DFT results

NaYP2O7 (space group P21) / HSE06 / computed band-gap energy 7.03 eV
ThHg₃ (space group #194) / r2SCAN / magnetic moment per atom 0.00 μB per atom
ordered Na₀.₅Li₀.₅MgCl₃ (space group #146) / r2SCAN / magnetic moment per atom 0.00 μB per atom
KInS₂ (space group #166) / r2SCAN / enthalpy of formation -1.13 eV/atom
LaIr3Ga2 (space group P6/mmm) / isotropic Eliashberg theory in PBEsol / superconducting transition temperature from isotropic Eliashberg theory 9.3 K
TaI2Br3 (space group Pmmn) / rev-vdW-DF2 / volume 40.3 A^3/atom
Na2BaO2 (space group P-3m1) / HSE06 / computed band-gap energy 4.29 eV
Mg₃V₂Al₁₈ (space group #227) / r2SCAN, from the optical spectrum / intraband plasma frequency 2.49 eV
LiTlTe₂ (space group #122) / r2SCAN, of the electrons alone / optical birefringence 0.115 / refraction index 2.952
YRu₂Si₂ (space group #139) / isotropic Eliashberg theory in r2SCAN / superconducting transition temperature from isotropic Eliashberg theory 0.0 K
TaTc₃C (space group #221) / PBEsol / logarithmic average phonon frequency ω_log 17.0 meV / intrinsic London penetration depth 47 nm / coherence length ξ of the defect-free superconductor 189 nm / spread of SC gap Δ(k) over the FS 93 % / twice the first moment of the Eliashberg function α²F(ω) 250 meV²
BiAsTeSe₂ (space group #156) / r2SCAN+D4 / computed band-gap energy 0.65 eV
MgGa₂S₄ (space group #166) / r2SCAN+rVV10 with independent particles and HSE06's gap / ε_∞ (IPA) 5.33 / variation of the optical absorption onset with polarisation 0.08 eV / maximum theoretical power conversion efficiency (PCE) of a solar absorber layer 500 nm thick 7.3 % / α at λ = 589 nm 0.00 per μm
TlTaO3 (space group Pm-3m) / r2SCAN / ρ_calc 10.88 g/cm³ / cohesive energy (E_coh) 6.09 eV/atom
LiPdAl₂ (space group #225) / r2SCAN / 300 K resistivity of 8-nm-wide square nanowires calculated with the r²SCAN functional 15.2 μΩ-cm
Nb₂In₇C (space group #166) / r2SCAN / ρ_calc 7.46 g/cm³ / cohesive energy (E_coh) 3.92 eV/atom / density of states at the Fermi energy 0.47 per eV per atom
Na3As-type Na₃Sb / r2SCAN / ρ_calc 2.72 g/cm³ / energy relative to competing phases -88 meV atom⁻¹ / cohesive energy (E_coh) 2.02 eV/atom; vs observed: density 2.67 g/cm³ (hexagonal, calculated from crystal structure)
CdAlSbTe (space group #9) / r2SCAN+rVV10 / ρ_calc 5.09 g/cm³ / energy relative to competing phases 39 meV atom⁻¹ / cohesive energy (E_coh) 2.93 eV/atom
NpHfN₂ (space group #166) / r2SCAN / enthalpy of formation -1.79 eV/atom
Ca2ZnP2 (space group Cmc21) / HSE06 / computed band-gap energy 1.71 eV
Na₂PbCl₆ (space group #149) / r2SCAN+rVV10 / energy relative to competing phases 37 meV atom⁻¹
ScCrB₄ (space group #65) / r2SCAN / ρ_calc 4.32 g/cm³ / energy relative to competing phases 8 meV atom⁻¹ / cohesive energy (E_coh) 6.11 eV/atom / density of states at the Fermi energy 0.05 per eV per atom
Li3Cu3V2Se8 (space group R3m) / r2SCAN, averaged at 300 K / average hole effective mass 1.455 m0
CaGaN (space group #129) / optB86b-vdW / magnetic moment per atom 0.00 μB per atom